Computed values

Calculations on a regular Si atom (as a self-trapping site) near the interface of SiO2 on the polar faces of 4H-SiC (model 3) (2.6 Å deep in a-SiO<sub>2</sub> on Si-face 4H-SiC (0001), interface 1, 4 O neighbours) with TASK (remark: one site in one model; one charge is only metastable; the same calculation in HSE06 missed its lab check) yield a 0/-1 CTL referenced to the 4H-SiC VBM of 4.67 eV. With HISS, we obtain for a Si dangling bond (backed by three C) with added SH near the interface of Al2O3 on 4H-SiC(0001) (d = 0.9 Å into 4H-SiC, interface 1: Al<sub>2</sub>O<sub>3</sub>/Si-face 4H-SiC(0001)) (remark: one site in one model; a metastable level in HSE06; a lower structure may be missing; the passivant also bonds to other atoms; the passivant doesn't stay bonded at the defect; the defect moves or rebonds away from this site; its depth differs with its charge; the same calculation in HSE06 missed its lab check) a +2/+1 CTL referenced to the 4H-SiC VBM of 1.03 eV.